Computed values

According to PET-MAD-S 1.6 (machine-learned potential), Sc2TlSe (space group R3m) has a bulk modulus B_0 of 71 GPa.